Computed values

| Crystal | Space group | Theory | Plasma energy [eV] | Fermi-surface rms average of v$_{F}$ [×10⁵ m/s] | λ × ρ$_{0}$ [×10⁻¹⁶ Ω m²] | Smallest intraband plasma frequency [eV] | Maximum plasma energy ħω_p [eV] | Resistivity × MFP along the best axis [×10⁻¹⁶ Ω m²] |
|---|---|---|---|---|---|---|---|---|
| Cu$_{3}$Zn$_{5}$ | Cmmm | r2SCAN | 9.00 | 13.9 | 8.64 | 8.88 | 9.14 | 8.25 |